First-principles data

r²SCAN predicts that an O vacancy with added F near the interface of amorphous SiO2 on amorphous InGaZnO4 (3.1 Å into the amorphous InGaZnO4 from interface 2) (remark: one site in one model; not checked against measurements) has an energy to release F to an interstitial site 5.1 Å into amorphous InGaZnO4, Fermi level at the CBM of amorphous InGaZnO4 of 2.21 eV.